crystal & symmetry & case & theory & remark & substitution energy E$_{sub}$ [eV] \\
\hline
Ge$_{6}$Se$_{3}$SnTe$_{4}$ & Cm & $\mathrm{In_{Sn}}$ defect, substitution level 1/4 & optB88-vdW & doubtful: it includes the strain energy of another functional's geometry & 0.15 \\
CoPt3 & Pm-3m & Sn substituting for Pt, 1 in 24 & GGA-PBEsol & - & -0.59 \\
AgAlIn$_{4}$Te$_{8}$ & P-42m & $\mathrm{Sb_{Te}}$ defect (next to 1 Ag and 2 In), substitution level 1/16 & HSE & doubtful: it includes the strain energy of another functional's geometry & 1.34 \\
CoGaGeRu & F-43m & $\mathrm{Si_{Ga}}$ defect, substitution level 1/8 & GGA-PBEsol & - & -0.29 \\
Sr$_{4}$Zn & I4/mmm & $\mathrm{Cu_{Zn}}$ defect, substitution level 1/5 & PET-OMat-S (machine-learned potential) & - & 0.56 \\
Ba$_{3}$GeO$_{5}$ & P-43m & $\mathrm{Ca_{Ba}}$ defect, substitution level 1/12 & r²SCAN & - & -0.18 \\
AuZr & P4/mmm & $\mathrm{Li_{Au}}$ defect, substitution level 1/16 & HSE & - & 1.09 \\
BiCu$_{2}$O$_{2}$Se$_{2}$Y & P4mm & $\mathrm{S_{Se}}$ defect (site 1 of 2), substitution level 1/8 & r²SCAN+D3(BJ) & - & -0.31 \\
cubic SrTiO3 & Pm-3m & Zn substituting for Ti, 1 in 8 & PET-OMat-S (machine-learned potential) & - & 8.35 \\
BeSb2 & C2/c & Se substituting for Sb (site 2 of 5), 1 in 32 & r²SCAN & - & -0.01 \\
LaNiPt$_{4}$ & P-31m & $\mathrm{Ga_{Pt}}$ defect (6-fold site), substitution level 1/24 & HSE & - & -0.57 \\
Ge$_{2}$SnZr$_{5}$ & Fmmm & $\mathrm{Al_{Sn}}$ defect, substitution level 1/4 & HSE & - & 0.89 \\
Hf4Pt3Au & Pm & Pd substituting for Au, 1 in 4 & GGA-PBEsol & - & -0.35 \\
C$_{4}$Hf$_{4}$Zr & I4/m & $\mathrm{N_{C}}$ defect, substitution level 1/16 & PET-OMat-S (machine-learned potential) & - & -1.93 \\
GeHfO$_{8}$Ti$_{2}$ & Pmm2 & $\mathrm{Sb_{Ge}}$ defect, substitution level 1/4 & HSE & doubtful: it includes the strain energy of another functional's geometry & 1.88 \\
Se$_{4}$Ta$_{2}$Te$_{2}$W & P3m1 & $\mathrm{As_{Se}}$ defect (site 2 of 4), substitution level 1/16 & r²SCAN+rVV10 & - & 1.70 \\
Li$_{7}$O$_{6}$Ta & R3 & $\mathrm{Fe_{Li}}$ defect (site 1 of 3), substitution level 1/28 & r²SCAN & doubtful: the run may have ended in a false, metastable or unconverged electronic or spin state & 4.56 \\
InSbSe$_{4}$ & P2/m & $\mathrm{Br_{Se}}$ defect (next to 2 In, 1 Sb and 1 Se), substitution level 1/16 & rVV10 & - & -1.16 \\
Ba$_{2}$MgMoO$_{6}$ & Fm-3m & $\mathrm{Sb_{Mg}}$ defect, substitution level 1/4 & r²SCAN & doubtful & 5.88 \\
indium(III) antimonide-IV & Cmcm & $\mathrm{P_{Sb}}$ defect (6-fold site), substitution level 1/12 & PET-OMAD-S (machine-learned potential) & - & 0.28 \\
CaSn$_{2}$SrTe$_{4}$ & P2/m & $\mathrm{Ga_{Sn}}$ defect (site 1 of 2), substitution level 1/8 & optB88-vdW & doubtful: it includes the strain energy of another functional's geometry & 0.67 \\
Mg$_{2}$Rh$_{2}$Sr & I4/mmm & $\mathrm{Li_{Mg}}$ defect, substitution level 1/10 & r²SCAN & - & 0.98 \\
Mo$_{2}$Si$_{4}$TaTi & Pmm2 & vanadium substitutional on Mo (next to 2 Mo, 6 Si and 4 Ta), substitution level 1/8 & OFR2 & doubtful: it includes the strain energy of another functional's geometry & -0.28 \\
ordered Cd$_{0.75}$Hg$_{0.25}$S & P-4m2 & $\mathrm{Sb_{S}}$ defect (next to 4 Cd), substitution level 1/16 & GGA-PBEsol & - & 2.47 \\
Ga$_{4}$PtRh$_{3}$Sr$_{2}$ & P-4m2 & $\mathrm{Sn_{Ga}}$ defect (site 2 of 3), substitution level 1/16 & PET-MAD-S 1.6 (machine-learned potential) & - & 0.26 \\
Ag$_{2}$Au & Fddd & $\mathrm{Ga_{Au}}$ defect, substitution level 1/8 & r²SCAN & doubtful & 0.08 \\
cubic double perovskite Cl$_{6}$Cs$_{2}$InK & - & $\mathrm{Pb_{In}}$ defect, substitution level 1/4 & rMS-RPBEl & doubtful: it includes the strain energy of another functional's geometry & 1.63 \\
L12 NbRu$_{3}$ & - & $\mathrm{Hf_{Nb}}$ defect, substitution level 1/8 & r²SCAN & - & -0.21 \\
In$_{3}$Ti$_{2}$ & P4/m & $\mathrm{Ta_{Ti}}$ defect, substitution level 1/12 & mBEEF & doubtful: it includes the strain energy of another functional's geometry & 1.02 \\
Rh$_{4}$ScZnZr$_{2}$ & R-3m & $\mathrm{Li_{Zn}}$ defect, substitution level 1/4 & HSE & doubtful: it includes the strain energy of another functional's geometry & 0.34 \\
CdLi$_{2}$S$_{4}$Si & I-4 & vanadium substitutional on Si, substitution level 1/4 & HSE & doubtful: it includes the strain energy of another functional's geometry & -0.07 \\
Nb2Ga3Al3 & P-4m2 & Zr substituting for Nb, 1 in 8 & GGA-PBEsol & doubtful & -0.42 \\